Task: estimate the optB88-vdW//rev-vdW-DF2 result for H adsorbed on the Co/Si-terminated CoSi(100) surface with 12.8 preadsorbed Si atoms per nm² (in-plane cell area 1.56 nm²) (remark: the same calculation in rev-vdW-DF2 missed its lab check on clean surfaces).
Answer: E_form (ref. H2(g)) -0.62 eV

Q: What does HISS give for nitrogen vacancy near the Si4O5N2/Si(001) interface (depth 1.7 Å in a-Si4O5N2 from interface 1, site with 3 Si bonds, Fermi level at the Si valence-band maximum, referenced to N2 molecules) (remark: one site in one model; a lower state of another sort isn't counted; not checked against measurements)?
A: The E_form(q = 0) is 5.32 eV.

Task: estimate the r²SCAN+rVV10//rev-vdW-DF2 result for CH3CHC on Si-terminated Mo3Si(110) (remark: the same calculation in rev-vdW-DF2 missed its lab check).
Answer: ΔE_form (ref. CH4(g) and H2(g)) 3.01 eV

Q: What does rev-vdW-DF2 give for cyclic CCH2CH2CCHCH2CH2CH adsorbed on the Ir(211) surface (remark: this method missed its lab check)?
A: The ΔE_form (ref. CH4(g) and H2(g)) is 5.66 eV.

Task: estimate the rev-vdW-DF2 result for Ta(CO) on N-terminated ε-TaN(10-11) (remark: this method missed its lab check).
Answer: E_form using solid Ta and CH4, H2O and H2 gases as references 1.28 eV

Task: estimate the DD-PBE0 result for interstitial oxygen in amorphous indium gallium oxide (In:Ga = 2:1) (at a site where it rests at charge 0 as a peroxide ion, with O bonded to In at 2.14 Å, In at 2.15 Å, and O bonded to In at 2.27 Å, In at 2.28 Å, In at 2.63 Å, Fermi level at the conduction band minimum, against ½O2) (remark: a learned potential made the glass; not checked against measurements, and a related check on crystals missed; a single hole may be bound too weakly; one site in one model; a lower form of another sort isn't counted).
Answer: E_form, charge state -1 0.42 eV

Task: estimate the optB88-vdW//rev-vdW-DF2 result for CH adsorbed on Si/Ti-terminated Ti5Si3(0001) (remark: the same calculation in rev-vdW-DF2 missed its lab check; the program warned about an electronic state).
Answer: ΔE_form (ref. CH4(g) and H2(g)) 0.31 eV

Q: What does DD-PBE0 give for interstitial O in amorphous In-Ga-Zn oxide (In:Ga:Zn = 1:3:6) (at a site where it rests at charge 0 as a peroxide ion, with O bonded to Ga at 1.92 Å, Zn at 2.23 Å, and O bonded to Ga at 1.92 Å, Ga at 1.94 Å, Fermi level at the conduction band minimum, against ½O2) (remark: a learned potential made the glass; not checked against measurements, and a related check on crystals missed; a single hole may be bound too weakly; one site in one model; a lower form of another sort isn't counted)?
A: The E_form, charge state -1 is -0.02 eV.

Q: What does RPBE//rev-vdW-DF2 give for OOH on the (0001) surface of ruthenium (remark: the same calculation in rev-vdW-DF2 missed its lab check; a bond is so stretched that an adsorbate may be little more than its pieces; some starts fell apart, so it may be short-lived)?
A: The ΔE_form (ref. H2O(g) and H2(g)) is 3.23 eV.

Q: What does optB88-vdW//rev-vdW-DF2 give for TaHCp2 adsorbed on Si-terminated TaSi2(10-12) (remark: the same calculation in rev-vdW-DF2 missed its lab check)?
A: The E_form (ref. Ta(s), CH4(g), H2(g)) is 9.26 eV.

Q: What does HSE06 (relaxed in HSE06) give for V_O in amorphous In-Zn-O (In:Zn = 2:1 at. ratio) (site-averaged, EF at the CBM, relative to ½O2) (remark: a learned potential made the glass; not checked against measurements; some of its traps are shallow in r2SCAN, and may ionise in a larger cell)?
A: The E_form, charge state 0 is 3.08 eV.

Task: estimate the r²SCAN+rVV10//rev-vdW-DF2 result for Mo(C6H6)(CO)2 adsorbed on O-precovered Mo(110) with 11.4 O atoms per nm² (in-plane cell area 1.75 nm²) (remark: the same calculation in rev-vdW-DF2 missed its lab check on clean surfaces; the layer rearranges into a higher form than its reference, and a lower one may exist; the layer has a lower arrangement that the search missed).
Answer: E_form using solid Mo and CH4, H2O and H2 gases as references 8.78 eV and ΔE_ads relative to the clean surface (positive = weaker adsorption) 1.87 eV

Q: What does r²SCAN+rVV10//rev-vdW-DF2 give for the Hf(HBr)(NH) adsorbate on the Hf/N-terminated HfN(100) facet (remark: the same calculation in rev-vdW-DF2 missed its lab check; the program warned about an electronic state; a pose with a barely broken bond is lower; some starts fell apart, so it may be short-lived)?
A: The E_form using solid Hf and HBr, NH3 and H2 gases as references is -0.72 eV.

Q: What does HSE06 give for vacant O site near the boundary between non-crystalline SiO2 and non-crystalline InGaZnO4 (mixed Ga/In/Si coordination (1/1/1), 0.8 Å inside a-InGaZnO4 from interface 1, EF at the top of the a-InGaZnO4 valence band, μ set by molecular O2) (remark: one site in one model; not checked against measurements)?
A: The E_form(q = +1) is 2.31 eV and the E_form(q = 0) is 4.92 eV.

Q: What does HISS give for chlorine substituting for oxygen in amorphous indium gallium zinc oxide (In:Ga:Zn = 4:2:3) (in place of an O atom that had three In neighbors at 2.10, 2.11 and 2.18 Å, Fermi level at the bottom of the conduction band, with 1/2 Cl2 and 1/2 O2 as references) (remark: a learned potential made the glass; not checked against measurements; one site in one model; may include the glass's own relaxation; includes a lasting rearrangement of the glass)?
A: The E_form, charge state -1 is 3.29 eV.

Q: What does optB88-vdW//rev-vdW-DF2 give for the CH3C(CH2)CH2 adsorbate on the N/Ti-terminated TiN(100) facet (remark: the same calculation in rev-vdW-DF2 missed its lab check)?
A: The ΔE_form (ref. CH4(g) and H2(g)) is 2.69 eV.

Task: estimate the DD-PBE0 result for nitrogen substituting for oxygen in amorphous indium gallium zinc oxide (In:Ga:Zn = 1:4:1) (in place of an O atom that had three Ga neighbors at 1.83, 1.92 and 2.15 Å, Fermi level at the bottom of the conduction band, with 1/2 N2 and 1/2 O2 as references) (remark: a learned potential made the glass; not checked against measurements, and a related check on crystals missed; a single hole may be bound too weakly; one site in one model).
Answer: E_form, charge state 0 4.67 eV

Q: What does HSE06 give for the O-site F dopant in low-density a-InGaZnO4 (5.53 g/cc) (at an O site with original bond lengths of 1.84 and 1.87 Å (Zn–O) and 2.11 Å (In–O), EF at the CBM, relative to ½F2 and ½O2) (remark: a learned potential made the glass; not checked against measurements; one site in one model; may include the glass's own relaxation; the ion has left its site, so it's more like an interstitial near a neutral vacancy)?
A: The E_form, charge state -1 is -0.04 eV.

Task: estimate the DD-PBE0 result for interstitial molecular O2 in amorphous In-Ga-Zn-O with In:Ga:Zn of 3:1:1 (at a site next to a void, relaxing in charge state 0 to triplet O2 with one O–In bond of 2.59 Å and the other O not bonded to any metal, Fermi level at the CBM, relative to O2 gas) (remark: a learned potential made the glass; not checked against measurements, and a related check on crystals missed; without dispersion; one site in one model; includes a lasting rearrangement of the glass).
Answer: E_form, charge state -1 0.34 eV and E_form, charge state -2 -0.16 eV

Task: estimate the optB88-vdW//rev-vdW-DF2 result for C adatom on the Rh(211) surface with an initial O areal density of 7.5 nm⁻² (in-plane cell area 1.07 nm²) (remark: the same calculation in rev-vdW-DF2 missed its lab check on clean surfaces; the layer rearranges into a higher form than its reference, and a lower one may exist).
Answer: ΔE_form (ref. CH4(g) and H2(g)) 1.54 eV and ΔE_ads relative to the clean surface (positive = weaker adsorption) 0.47 eV

Task: estimate the rev-vdW-DF2 result for SiClOC(CH3)(CHC(CH3)(O)) on the Si-terminated CoSi2(111) surface (remark: this method missed its lab check).
Answer: formation energy referenced to gas-phase CH4, H2O, SiH4, HCl and H2 2.39 eV

Task: estimate the HISS result for F on O's site in amorphous In2O3 (at an O site originally bonded to In at 2.12 Å, In at 2.13 Å, In at 2.26 Å, In at 2.36 Å, Fermi level at the conduction band minimum, against ½F2 and ½O2) (remark: a learned potential made the glass; not checked against measurements; one site in one model).
Answer: E_form, charge state +1 -1.00 eV and E_form, charge state -1 2.25 eV

Task: estimate the optB88-vdW//rev-vdW-DF2 result for AlH2(N(CH3)3) on the Al/Ni-terminated NiAl(110) surface (remark: the same calculation in rev-vdW-DF2 missed its lab check).
Answer: E_form using solid Al and CH4, NH3 and H2 gases as references 0.72 eV

Task: estimate the HISS result for H_i point defect near the interface of a-Al2O3 on a-InGa3Zn2O8 (on the a-Al2O3 side, 4.1 Å from interface 2, bonds: 1 O at charge +1, 2 Al at charge -1, Fermi level at the valence band maximum of a-InGa3Zn2O8, chemical potential from H2 molecules) (remark: one site in one model; its depth differs with its charge; not checked against measurements).
Answer: E_form(q = -1) 4.96 eV